Computed values

formula  space group  method  result
Y2Pd5Au  Pbam  DFT-r2SCAN  states at the Fermi level 0.18 per eV per atom
Rh2CoGa  P4/mmm  DFT-r2SCAN  net moment 0.8 μB per atom